r2SCAN+rVV10 predicts that the reaction Ru(C5H5)* + H2 → RuH* + CpH on TiN(111), with a full layer of O in the places of the next N, and H on one O in three, carrying the product of O-H* + RuCp2 → O-Ru(C5H5)* + CpH (0.93 nm² supercell) (remark: not checked against measurements; a higher saddle may lie on the way; an unconfirmed saddle; its electronic state is in doubt; the saddle covers only an earlier part of the step) has an activation energy from the adsorbed state of 1.99 eV and a saddle-point energy relative to the isolated reactants of 1.88 eV.
HSE06 on r2SCAN geometries predicts that a Zn atom (bonded to 4 O; 3.87 Å from the defect) at an O vacancy (charge 0; the missing O was bonded to 1 In and 2 Zn; nearest metals Zn at 1.7 Å, Zn at 1.7 Å, In at 2.5 Å, Ga at 3.6 Å and Zn at 3.6 Å) in a-InGaZnO4 (cooling rate 270 K/ps) (remark: such values missed their lab check; a learned potential made the glass) has a QCC C_Q for Zn-67 of 28.5 MHz.
rev-vdW-DF2 on r2SCAN+rVV10 geometries gives the reaction Ti-O + H2 → Ti-H + H-O of one molecule with one Ti-O bond in amorphous-phase TiO2 (minimum over the sampled bonds of this type) (remark: the same calculation in r2SCAN+rVV10 missed its lab check on reaction energies; a learned potential made the glass; the search is unsure in glasses with a metal; reducing the cations instead may be far more favourable; the attacked bond doesn't fully break) a ΔE_rxn (vs. free molecule + empty glass, negative = favourable) of 0.50 eV.
DFT-r2SCAN gives C substituting for Si at the Σ5 (310)[001] symmetric tilt grain boundary in fluorite CoSi2 (substituting on the most compressed Si site, one solute atom per 0.89 nm²) (remark: not checked against measurements) a solute segregation energy, referenced to a substitutional site in bulk CoSi2 (negative values favour segregation) of -0.75 eV.